Formula, Space group, Theory, Net moment [μB per atom]
B3AsSe6, "R-3, no. 148", r²SCAN, 0.00
Rh3Ga5, "P-1, no. 2", r2SCAN+rVV10, 0.00